Simulation summary

Formula & Case & Method & Remark & Result \\
\hline
polar orthorhombic (Pca21) ZrO2 & (001) film at 0% biaxial strain & r2SCAN+rVV10 & - & volume per cation site 33.90 Å³; mean polar displacement of the anions from their fluorite sites 0.288 Å; mean in-plane stress (positive if tensile) 0.0 GPa \\
AlN:Gd (8.33 cat%), layered hexagonal structure with the layers fixed flat & Al$_{44}$Gd$_4$N$_{48}$ SQS supercell, one configuration, coherent with wurtzite (0001) at 0% biaxial strain & r2SCAN+rVV10 & - & volume per cation site 19.83 Å³; c/a ratio 1.439; mean in-plane stress (positive if tensile) -29.6 GPa \\
lanthanum-doped Hf$_{0.5}$Zr$_{0.5}$O$_2$ in the polar Pca2_1 phase, La on 6.25% of cation sites with compensating V_O on 1.56% of O sites & (111) layer under equibiaxial strain of +1%, one Hf$_{15}$Zr$_{15}$La$_2$O$_{63}$ special quasi-random cell, domain-wall-free switching with interchange of spacer and polar sublayers & r2SCAN+rVV10 & - & volume per cation site (at the transition state) 34.44 Å³; calculated band gap (at the transition state) 4.01 eV \\
wurtzite Al0.67Sc0.33N with Mg on 2.08% of the cation sites and Hf on 2.08% of the cation sites & stress-free, one quasi-random Al30Sc16HfMgN48 cell, lowest unconstrained path found for polarization reversal in 48 formula units & r2SCAN+rVV10 & - & volume per cation site (at the transition state) 22.08 Å³; c/a ratio (at the transition state) 1.251; calculated band gap (at the transition state) 1.97 eV \\
erbium-doped Hf$_{0.5}$Zr$_{0.5}$O$_2$ in the polar Pca2_1 phase, Er on 6.25% of cation sites with compensating V_O on 1.56% of O sites & no applied stress, Hf$_{15}$Zr$_{15}$Er$_2$O$_{63}$ quasirandom supercell (one configuration), homogeneous reversal via polar-spacer layer interchange & r2SCAN+rVV10 & 4f levels left out & volume per cation site (at the transition state) 33.82 Å³; calculated band gap (at the transition state) 4.11 eV \\
wurtzite ZnO with uncompensated vacancies on 2.08% of the O sites & stress-free, Zn48O47 cell, uniform polarization reversal through the layered hexagonal structure & r2SCAN+rVV10 & - & volume per cation site (at the transition state) 22.29 Å³; c/a ratio (at the transition state) 1.310; calculated band gap (at the transition state) 1.31 eV \\
lead-doped ZrO$_2$ in the polar Pca2_1 phase, Pb on 6.25% of cation sites with compensating V_O on 3.12% of O sites & zero stress, one Zr$_{30}$Pb$_2$O$_{62}$ special quasirandom structure (SQS) & r2SCAN+rVV10 & - & volume per cation site 34.27 Å³; mean polar displacement of the anions from their fluorite sites 0.284 Å \\
polar orthorhombic (Pca21) Hf0.5Zr0.5O2 with Mg on 6.25% of the cation sites and compensating vacancies on 3.12% of the O sites & (111) film at +2% biaxial strain, one quasi-random Hf15Zr15Mg2O62 cell & r2SCAN+rVV10 & - & volume per cation site 34.06 Å³; mean polar displacement of the anions from their fluorite sites 0.222 Å; mean in-plane stress (positive if tensile) 5.7 GPa \\
ZrO$_2$ in the polar orthorhombic Pca2_1 structure with Al replacing 3.12% and Ga replacing 3.12% of the cations, charge-balanced by vacancies on 1.56% of the O sites & zero pressure, single Zr$_{30}$AlGaO$_{63}$ SQS realization, lowest switching path found with all atoms free to move independently, 32 f.u. & r2SCAN+rVV10 & - & volume per cation site (at the transition state) 33.82 Å³; calculated band gap (at the transition state) 3.94 eV \\
calcium-doped ZrO$_2$ in the polar Pca2_1 phase, Ca on 3.12% of cation sites with compensating V_O on 1.56% of O sites & in-plane lattice fixed to the polar phase's (001) plane at +2% biaxial strain, most stable orientation of this phase, one Zr$_{31}$CaO$_{63}$ special quasirandom structure & r2SCAN+rVV10 & - & volume per cation site 34.78 Å³; mean in-plane stress (positive if tensile) 5.5 GPa \\
polar orthorhombic (Pca21) Hf0.5Zr0.5O2 with Al on 6.25% of the cation sites and compensating vacancies on 1.56% of the O sites & (111) film at -1% biaxial strain, one quasi-random Hf15Zr15Al2O63 cell, lowest unconstrained path found for polarization reversal in 32 formula units & r2SCAN+rVV10 & - & volume per cation site (at the transition state) 33.46 Å³; calculated band gap (at the transition state) 4.02 eV \\
antipolar orthorhombic (Pbca) HfO2 with La on 12.5% of the cation sites, Ce on 6.25% of the cation sites and compensating vacancies on 3.12% of the O sites & stress-free, one quasi-random Hf26La4Ce2O62 cell & r2SCAN+rVV10 & - & volume per cation site 34.85 Å³ \\